Simulation summary

We ran rev-vdW-DF2//r2SCAN+rVV10 on the reaction H(surface) + 1/2 I2(g) → I(surface) + 1/2 H2(g) on (2×1) Si(100) with H on every dimer atom, one each, after 1.7 nm⁻² of the H is displaced by I (simulation cell with a 1.18 nm² cross-section parallel to the surface) (remark: r2SCAN+rVV10 missed its lab check on metals) and found that its integral reaction energy at this coverage, averaged from zero coverage is -0.97 eV.

When the reaction Cl(g) → Cl(surface) on Cl-covered Cu(110) at a coverage of 8.4 Cl atoms/nm², starting from the clean surface (simulation cell with a 0.72 nm² cross-section parallel to the surface) is calculated with RPBE//r2SCAN+rVV10 (remark: r2SCAN+rVV10 missed its lab check), the integral reaction energy at this coverage, averaged from zero coverage is -2.77 eV.

When the reaction OH(surface) + 1/2 Br2(g) → Br(surface) + 1/2 O2(g) + 1/2 H2(g) on hydroxylated m-HfO2(001) (7.6 bridging OH nm⁻²) after exchange of 5.7 OH nm⁻² for Br (simulation cell with a 1.05 nm² cross-section parallel to the surface) is calculated with rev-vdW-DF2//r2SCAN+rVV10 (remark: not checked against measurements), the integral reaction energy at this coverage, averaged from zero coverage is 2.07 eV.

We ran RPA@PBEsol//r2SCAN+rVV10 on the reaction H(surface) + HF(g) → F(surface) + H2(g) on Si0.5Ge0.5(100)-(2×1), with one H on each dimer atom, after replacing 1.6 H per nm² by F (1.23 nm² cell) (remark: r2SCAN+rVV10 missed its lab check on metals; one random arrangement of the alloy) and found that its integral reaction energy at this coverage, averaged from zero coverage is -0.97 eV.

We ran rev-vdW-DF2//r2SCAN+rVV10 on the reaction NH2(surface) + 1/2 Cl2(g) → Cl(surface) + 1/2 N2(g) + H2(g) on β-phase Si3N4(0001) with 6.0 nm⁻² NH2 and 6.0 nm⁻² NH, with 2.0 nm⁻² NH2 exchanged for Cl (simulation cell with a 1.50 nm² cross-section parallel to the surface) (remark: not checked against measurements) and found that its integral reaction energy at this coverage, averaged from zero coverage is -0.48 eV.